GGA-PBEsol run on monoclinic Ge2HfZrO6 in Pm finished: calculated band gap E_g = 3.47 eV
r²SCAN run on trigonal In3Al9N2 in P-3m1, in the Sc9In3N2 lattice finished: average distance from each atom to its closest neighbor = 2.511 Å, avg. 1NN shell distance (Al site) = 2.436 Å
GGA-PBEsol run on monoclinic Al5Cu2Ag2Co in Cm finished: V/N = 14.7 A^3/atom
GAM run on rhombohedral Sn4CuPd2 in R-3m finished: heat of formation = -0.18 eV per atom